Computed values

Compound & Space group & Theory & Reflectance at 450 nm [%] & Reflectance at 550 nm [%] & Reflectance at 633 nm [%] & Reflectance at 650 nm [%] \\
\hline
ZrNiPt & Cmcm, orthorhombic & r2SCAN meta-GGA & 53 & 59 & 60 & 60 \\
Ag5AuTe4 & C2/m, monoclinic & r2SCAN+rVV10 & 41 & 39 & 39 & 39 \\
Y2RuRh & P4/mmm, tetragonal & r2SCAN meta-GGA & 37 & 44 & 47 & 49 \\
BaAg6Sb2 & P4/mmm, tetragonal & r2SCAN meta-GGA & 49 & 47 & 43 & 43 \\
Sc4GeC2S & P-6m2, hexagonal & r2SCAN meta-GGA & 37 & 45 & 46 & 46 \\
TiVTc2 & Fm-3m, cubic & r2SCAN meta-GGA & 58 & 55 & 59 & 59 \\
SrSeF & Immm & r2SCAN meta-GGA & 29 & 30 & 24 & 23 \\
BaMgPdGe2 & I-4m2, tetragonal & r2SCAN meta-GGA & 47 & 44 & 43 & 42 \\